formula; space group; theory; Fermi-level density of states [per eV per atom]
La3Ni2Zn4; C2/m; r2SCAN meta-GGA; 0.70
LaMg2Cu2Ge2; No. 166; r2SCAN meta-GGA; 0.23
Y2RhAs2; No. 194; r2SCAN meta-GGA; 0.56
Ti5NbBi2; P-4m2; r2SCAN meta-GGA; 0.55